DFT results

formula & symmetry & method & atomic volume [Å3/atom] \\
\hline
AuBrF & I-42d, no. 122 & rev-vdW-DF2 & 22.4 \\
CuAlTe2 & P-4m2, no. 115 & r²SCAN+rVV10 & 27.0 \\